Relaxed structures from a DFT study of Ge at the coincidence interface of Ru(0001) with Ti-terminated TiN(111)

They can include metastable forms and reference structures, such as a clean host or a free molecule. Learned potentials proposed many of the starting structures, and made any amorphous part.

A slab (GeN39Ru95Ti52, net moment 8.2 μB), relaxed in r2SCAN with the first 42 atoms held:
187
Lattice="10.8172 0 0 -5.4086 9.368 0 0 0 33.02" pbc="T T F"
N 9.146 0.509 12.517
N 1.241 1.209 12.483
N 4.123 1.935 12.506
N 7.038 2.648 12.53
N -0.829 3.342 12.506
N 2.091 4.081 12.517
N 4.997 4.837 12.53
N -2.904 5.509 12.53
N 5.836 7.718 12.506
N -2.106 8.404 12.517
N 0.021 6.216 12.559
N 2.923 7.017 12.559
N 0.777 9.129 12.559
Ti 0.005 0.037 13.664
Ti 2.873 0.724 13.664
Ti 5.772 1.468 13.702
Ti 8.705 2.208 13.712
Ti 0.844 2.865 13.664
Ti 3.782 3.613 13.712
Ti 6.649 4.331 13.696
Ti -1.25 5.003 13.702
Ti 1.758 5.74 13.688
Ti 4.608 6.523 13.702
Ti -3.357 7.173 13.712
Ti -0.503 7.863 13.688
Ti 2.466 8.76 13.688
Ru 1.241 1.209 15.93
Ru 3.972 1.2 15.915
Ru 6.758 1.179 15.923
Ru 9.415 1.167 15.922
Ru 2.525 3.518 15.922
Ru 5.323 3.512 15.897
Ru -0.117 3.578 15.915
Ru 8.022 3.593 15.897
Ru 3.865 5.813 15.923
Ru 6.602 5.89 15.897
Ru -1.492 6.002 15.923
Ru 5.276 8.216 15.915
Ru -2.811 8.309 15.922
Ru 1.175 5.907 16.024
Ru 2.613 8.171 16.024
Ru -0.067 8.285 16.024
Ti 10.809 0.005 6.503
Ti 2.908 0.73 6.503
Ti 5.818 1.448 6.503
Ti 8.728 2.169 6.502
Ti 0.822 2.892 6.503
Ti 3.737 3.613 6.502
Ti 6.649 4.332 6.5
Ti -1.256 5.054 6.503
Ti 1.656 5.774 6.507
Ti 4.568 6.492 6.503
Ti -3.335 7.213 6.502
Ti -0.422 7.935 6.507
Ti 2.487 8.654 6.507
N 4.569 0.247 7.622
N 7.478 0.968 7.622
N -0.425 1.689 7.617
N 2.49 2.412 7.617
N 5.4 3.132 7.618
N 8.313 3.849 7.618
N 0.41 4.572 7.622
N 3.322 5.296 7.622
N 6.236 6.013 7.618
N -1.669 6.731 7.622
N 1.241 7.454 7.625
N 4.152 8.175 7.622
N -3.75 8.894 7.617
Ti 9.142 0.491 8.828
Ti 1.241 1.209 8.821
Ti 4.154 1.928 8.83
Ti 7.062 2.649 8.828
Ti -0.838 3.372 8.829
Ti 2.078 4.093 8.828
Ti 4.987 4.816 8.828
Ti -2.917 5.53 8.828
Ti -0.003 6.252 8.837
Ti 2.905 6.977 8.836
Ti 5.816 7.695 8.829
Ti -2.088 8.41 8.828
Ti 0.822 9.133 8.837
N 10.809 0.006 10.068
N 2.907 0.728 10.068
N 5.812 1.45 10.081
N 8.722 2.166 10.074
N 0.824 2.892 10.069
N 3.738 3.619 10.074
N 6.649 4.332 10.078
N -1.254 5.047 10.081
N 1.66 5.777 10.089
N 4.573 6.498 10.081
N -3.329 7.209 10.074
N -0.421 7.93 10.089
N 2.484 8.656 10.089
Ti 4.563 0.242 11.334
Ti 7.467 0.97 11.332
Ti -0.428 1.681 11.322
Ti 2.484 2.419 11.323
Ti 5.387 3.138 11.325
Ti 8.314 3.835 11.324
Ti 0.416 4.57 11.335
Ti 3.329 5.304 11.333
Ti 6.246 6.021 11.324
Ti -1.666 6.72 11.333
Ti 4.151 8.183 11.334
Ti -3.742 8.895 11.322
Ti 1.241 7.454 11.361
Ru -0.113 2.004 18.041
Ru 2.603 1.983 18.043
Ru 6.648 4.334 18.034
Ru 5.323 1.983 18.058
Ru 8.021 2.007 18.058
Ru 1.228 4.332 18.073
Ru 3.949 4.306 18.056
Ru -1.474 4.36 18.057
Ru 2.587 6.647 18.11
Ru -2.844 6.681 18.053
Ru -0.135 6.691 18.11
Ru 5.276 6.651 18.054
Ru -4.18 9.012 18.058
Ru -1.459 9.026 18.071
Ru 1.264 9.027 18.11
Ru 3.949 9.008 18.072
Ru 1.238 1.209 20.154
Ru 3.948 1.215 20.179
Ru 6.66 1.222 20.177
Ru 9.359 1.214 20.178
Ru 2.594 3.545 20.166
Ru 5.301 3.547 20.168
Ru -0.123 3.553 20.168
Ru 7.999 3.558 20.168
Ru -1.483 5.894 20.174
Ru 1.231 5.887 20.198
Ru 3.949 5.874 20.174
Ru 6.641 5.89 20.176
Ru -2.824 8.238 20.165
Ru -0.112 8.246 20.194
Ru 2.599 8.232 20.194
Ru 5.3 8.228 20.166
Ru -0.113 1.994 22.321
Ru 2.59 1.991 22.321
Ru 5.291 1.988 22.337
Ru 8.007 1.989 22.338
Ru -1.467 4.335 22.33
Ru 1.236 4.328 22.335
Ru 3.939 4.33 22.33
Ru 6.646 4.338 22.326
Ru -2.821 6.676 22.324
Ru -0.118 6.675 22.337
Ru 2.592 6.673 22.336
Ru 5.291 6.672 22.325
Ru -4.173 9.019 22.339
Ru -1.466 9.02 22.323
Ru 1.238 9.019 22.329
Ru 3.943 9.019 22.324
Ru 1.237 1.208 24.436
Ru -2.822 8.238 24.433
Ru 5.299 8.237 24.436
Ru 3.94 1.209 24.475
Ru 6.646 1.213 24.466
Ru 9.353 1.209 24.476
Ru -0.119 3.55 24.475
Ru 2.592 3.55 24.473
Ru 5.296 3.551 24.466
Ru 7.995 3.551 24.465
Ru -1.471 5.892 24.473
Ru 1.236 5.893 24.472
Ru 3.945 5.892 24.472
Ru 6.646 5.895 24.473
Ru -0.114 8.239 24.476
Ru 2.588 8.239 24.477
Ru -0.128 2.029 26.527
Ru 2.603 2.031 26.525
Ru 5.29 1.992 26.52
Ru 8.001 1.989 26.518
Ru -1.475 4.329 26.509
Ru 1.237 4.326 26.513
Ru 3.95 4.329 26.508
Ru 6.644 4.338 26.518
Ru -2.794 6.643 26.527
Ru 5.267 6.643 26.526
Ru -0.123 6.68 26.512
Ru 2.594 6.676 26.513
Ru -1.427 9.008 26.525
Ru 1.24 9.024 26.507
Ru 3.903 9.008 26.524
Ge -4.171 9.017 26.654

A slab (GeN39Ru96Ti52, net moment 6.5 μB), relaxed in r2SCAN with the first 42 atoms held:
188
Lattice="10.8172 0 0 -5.4086 9.368 0 0 0 33.02" pbc="T T F"
N 9.146 0.509 12.517
N 1.241 1.209 12.483
N 4.123 1.935 12.506
N 7.038 2.648 12.53
N -0.829 3.342 12.506
N 2.091 4.081 12.517
N 4.997 4.837 12.53
N -2.904 5.509 12.53
N 5.836 7.718 12.506
N -2.106 8.404 12.517
N 0.021 6.216 12.559
N 2.923 7.017 12.559
N 0.777 9.129 12.559
Ti 0.005 0.037 13.664
Ti 2.873 0.724 13.664
Ti 5.772 1.468 13.702
Ti 8.705 2.208 13.712
Ti 0.844 2.865 13.664
Ti 3.782 3.613 13.712
Ti 6.649 4.331 13.696
Ti -1.25 5.003 13.702
Ti 1.758 5.74 13.688
Ti 4.608 6.523 13.702
Ti -3.357 7.173 13.712
Ti -0.503 7.863 13.688
Ti 2.466 8.76 13.688
Ru 1.241 1.209 15.93
Ru 3.972 1.2 15.915
Ru 6.758 1.179 15.923
Ru 9.415 1.167 15.922
Ru 2.525 3.518 15.922
Ru 5.323 3.512 15.897
Ru -0.117 3.578 15.915
Ru 8.022 3.593 15.897
Ru 3.865 5.813 15.923
Ru 6.602 5.89 15.897
Ru -1.492 6.002 15.923
Ru 5.276 8.216 15.915
Ru -2.811 8.309 15.922
Ru 1.175 5.907 16.024
Ru 2.613 8.171 16.024
Ru -0.067 8.285 16.024
Ge 7.491 0.959 4.528
Ti 10.797 0.008 6.493
Ti 2.909 0.734 6.497
Ti 5.849 1.439 6.513
Ti 8.705 2.149 6.515
Ti 0.821 2.899 6.5
Ti 3.731 3.608 6.5
Ti 6.652 4.319 6.492
Ti -1.252 5.051 6.497
Ti 1.662 5.771 6.505
Ti 4.562 6.49 6.497
Ti -3.335 7.213 6.49
Ti -0.412 7.944 6.498
Ti 2.48 8.681 6.52
N 4.565 0.241 7.618
N -0.417 1.686 7.612
N 2.487 2.412 7.615
N 5.398 3.14 7.614
N 8.31 3.857 7.615
N 0.411 4.574 7.621
N 3.322 5.293 7.621
N 6.235 6.01 7.604
N -1.666 6.732 7.608
N 1.234 7.448 7.622
N 4.161 8.174 7.618
N -3.752 8.896 7.602
N 7.478 0.967 7.702
Ti 9.155 0.489 8.84
Ti 1.243 1.206 8.815
Ti 4.159 1.926 8.823
Ti 7.058 2.661 8.841
Ti -0.842 3.369 8.824
Ti 2.078 4.093 8.827
Ti 4.988 4.819 8.823
Ti -2.918 5.532 8.82
Ti -0.006 6.251 8.832
Ti 2.903 6.982 8.831
Ti 5.818 7.695 8.821
Ti -2.09 8.408 8.819
Ti 0.814 9.123 8.849
N 10.813 0.004 10.069
N 2.907 0.727 10.067
N 5.809 1.451 10.085
N 8.724 2.168 10.079
N 0.825 2.891 10.067
N 3.738 3.62 10.073
N 6.649 4.336 10.079
N -1.255 5.047 10.079
N 1.659 5.776 10.088
N 4.574 6.498 10.079
N -3.329 7.209 10.073
N -0.425 7.927 10.091
N 2.484 8.653 10.094
Ti 4.561 0.243 11.334
Ti 7.467 0.97 11.333
Ti -0.427 1.682 11.324
Ti 2.484 2.418 11.32
Ti 5.384 3.138 11.326
Ti 8.317 3.836 11.325
Ti 0.416 4.569 11.332
Ti 3.329 5.304 11.33
Ti 6.248 6.021 11.322
Ti -1.666 6.721 11.329
Ti 4.15 8.18 11.335
Ti -3.743 8.894 11.32
Ti 1.242 7.452 11.363
Ru -0.113 2.003 18.044
Ru 2.601 1.983 18.045
Ru 6.647 4.332 18.031
Ru -4.181 9.01 18.045
Ru 5.324 1.984 18.056
Ru 8.02 2.008 18.055
Ru 1.228 4.332 18.074
Ru 3.948 4.305 18.056
Ru -1.475 4.361 18.056
Ru 2.587 6.647 18.111
Ru -2.844 6.682 18.056
Ru -0.136 6.691 18.111
Ru 5.275 6.652 18.056
Ru -1.461 9.025 18.073
Ru 1.264 9.026 18.11
Ru 3.949 9.007 18.073
Ru 1.239 1.209 20.157
Ru 3.947 1.216 20.169
Ru 6.659 1.222 20.175
Ru 9.357 1.214 20.168
Ru 2.592 3.543 20.168
Ru 5.301 3.547 20.166
Ru -0.122 3.551 20.169
Ru 7.999 3.558 20.166
Ru -1.484 5.896 20.176
Ru 1.231 5.887 20.196
Ru 3.949 5.875 20.176
Ru 6.641 5.889 20.166
Ru -2.824 8.238 20.168
Ru -0.115 8.245 20.196
Ru 2.6 8.231 20.196
Ru 5.299 8.228 20.169
Ru -0.113 1.991 22.329
Ru 2.588 1.988 22.329
Ru 5.294 1.99 22.333
Ru 8.002 1.992 22.333
Ru -1.468 4.334 22.333
Ru 1.236 4.329 22.33
Ru 3.94 4.328 22.333
Ru 6.645 4.333 22.321
Ru -2.824 6.678 22.333
Ru -0.118 6.674 22.333
Ru 2.59 6.672 22.333
Ru 5.292 6.674 22.333
Ru -4.174 9.019 22.329
Ru -1.471 9.019 22.33
Ru 1.238 9.019 22.333
Ru 3.945 9.018 22.33
Ru 1.236 1.21 24.47
Ru 3.94 1.21 24.47
Ru 6.645 1.211 24.467
Ru 9.35 1.209 24.469
Ru -0.116 3.55 24.47
Ru 2.588 3.551 24.469
Ru 5.294 3.552 24.468
Ru 7.996 3.552 24.467
Ru -1.47 5.893 24.467
Ru 1.236 5.892 24.472
Ru 3.942 5.893 24.467
Ru 6.645 5.892 24.467
Ru -2.82 8.237 24.469
Ru -0.117 8.236 24.472
Ru 2.59 8.236 24.472
Ru 5.294 8.236 24.47
Ru -0.117 1.99 26.514
Ru 2.59 1.992 26.514
Ru 5.294 1.994 26.515
Ru 7.998 1.992 26.515
Ru -1.47 4.332 26.515
Ru 1.236 4.333 26.513
Ru 3.943 4.332 26.515
Ru 6.646 4.333 26.514
Ru -2.82 6.674 26.515
Ru -0.116 6.676 26.513
Ru 2.588 6.673 26.513
Ru 5.296 6.673 26.515
Ru -4.17 9.015 26.514
Ru -1.467 9.018 26.513
Ru 1.24 9.016 26.513
Ru 3.942 9.016 26.513
